formula  symmetry  case  functional  remark  result
Ag-Al compound Ag7Al3  C2/m  +1.5% shear strain between [001] and [010]  r2SCAN meta-GGA  doubtful  density of states within about 0.2 eV of the Fermi level 0.229 states/eV per atom
Fe-Ru compound FeRu2  I4/mmm  -  GAM  -  formation energy 0.14 eV per atom
cadmium lead sulfide (CdPb4S5)  I4/mmm  +1% uniaxial strain along [100]  GGA-PBEsol  -  volume 24.8 Å³ per atom
magnesium lead tin selenide (Mg2PbSnSe4)  Pmm2  -  GGA-PBEsol  without LO-TO splitting  highest zone-center phonon frequency 228 cm⁻¹
potassium selenide (K2Se5)  C2/m  -  r2SCAN meta-GGA  -  bulk modulus 20 GPa
MgCdRh8Zn4Sn2  I4/mmm  on the lattice of MgCdRh8Zn4Ge2  GGA-PBEsol  -  density of states within about 0.4 eV of the Fermi level 0.330 states/eV per atom; shear modulus (Hill average) 93.19 GPa; Young's modulus (Hill average) 246.8 GPa; elastic constant C11 324.1 GPa; elastic constant C12 194.6 GPa; elastic constant C13 193.5 GPa
Fe-Au-Cu compound FeAu4Cu3  Pmmm  -  GGA-PBEsol  -  density of states within about 0.2 eV of the Fermi level 0.389 states/eV per atom; spin polarisation near the Fermi level -34.26 %; largest spin moment on one atom 2.920 μB
ruthenium silicide (Ru2Si)  P63/mmc  -  GGA-PBEsol  -  density of states within about 0.2 eV of the Fermi level 1.312 states/eV per atom